According to transition-state theory on rev-vdW-DF2//r2SCAN+rVV10, the reaction Mo(cht)(CO)3 → Mo(cht)(CO)2* + CO* (Mo(cht)(CO)3 = tricarbonyl(cycloheptatriene)molybdenum) at a full inhibitor layer of 3-hexyne (bound by hexyne → C6H9* + ½ H2; 2.8 per nm²) on bare (100) face of TiN (1.78 nm² cell, gas at 10 Pa) (remark: not checked against measurements; from a constrained structure, not a true saddle; the product can fall back, so it assumes a further step that takes 1 s; with estimated vibrations) has a log10 of the site-normalised net rate (s⁻¹) at 150 °C, parallel reactions not considered of -30.2, a log10 of the site-normalised net rate (s⁻¹) at 250 °C, parallel reactions not considered of -27.4 and a log10 of the site-normalised net rate (s⁻¹) at 350 °C, parallel reactions not considered of -25.4.